Computed values

crystal, symmetry, system, functional, remark, result
LaNi4Cu, No. 187, -, PBEsol+DMFT, -, largest paramagnetic-state d-shell local moment at long times 0.171 μB; maximum short-time (τ = 0) d-shell moment 1.019 μB
Y2AgZn4Al3, C222, "Co substituting for Zn (site 2 of 3), 1 in 12", PBEsol, -, average DOS within approximately ±0.4 eV of the Fermi level 0.486 states/eV per atom
Co4NiCu(11-20) surface, No. 156, 6.1 Å slab, r2SCAN, -, magnetic moment per atom 1.38 μB per atom
TaWMoSi6, I4mm, -, LDA, -, average DOS within approximately ±0.4 eV of the Fermi level 0.208 states/eV per atom
ZrCuGa, No. 187, -, PBEsol, -, softest optical mode frequency at q = 0 (negative if unstable) 128.7 cm⁻¹
La2AuGe, Fm-3m, -, HSE06, doubtful: it includes the strain energy of another functional's geometry, heat of formation -0.79 eV atom⁻¹
Sc3S2, No. 166, -, optB86b-vdW, -, calculated band gap 0.00 eV
MgAuZn2, I4/mmm, "(100) surface, 4.0 Å film", HISS+SOC, doubtful: it includes the strain energy of another functional's geometry, specific surface energy 0.95 J m⁻²
IrPtSi(1 1 0) surface, No. 216, 9.9 Å slab, r2SCAN, -, average DOS within approximately ±0.2 eV of the Fermi level 0.406 states/eV per atom
ordered Hg0.125Zn0.875Se0.125Te0.875, No. 6, "substitutional I on the Te site (site 3 of 7), 1/14 substitution", HSE06, -, calculated largest eigenvalue gap in the neighborhood of the Fermi level 1.471 eV; calculated gap between the highest occupied and lowest unoccupied levels 0.000 eV
Ni2AuSe3, No. 164, "substitutional In on the Au site, 1/6 substitution", r2SCAN+SOC, -, average DOS within approximately ±0.4 eV of the Fermi level 0.270 states/eV per atom
Au4AgSn, -, "slab model of the (010) surface, film thickness ~13 Å, plane indexed on the ordered lattice, Pd replacing the outermost Au atoms", HSE06, -, calculated band gap 0.00 eV